When trigonal CdGe2Br6 (space group P-3m1) is calculated with DFT (LDA), the bulk modulus B_0 is 24 GPa. When tetragonal Ba2PVO6 (space group P4/mmm) is calculated with PET-OMat-S (machine-learned potential), the bulk modulus B_0 is 120 GPa. When monoclinic Ge3Si3N8 (space group C2) is calculated with DFT-PBEsol, the bulk modulus B_0 is 228 GPa. When alpha-PbO2-type MgF2 is calculated with DFT-PBEsol, the bulk modulus B_0 is 95 GPa. In the lab, it shows a bulk modulus of 69 GPa (α-PbO2 type).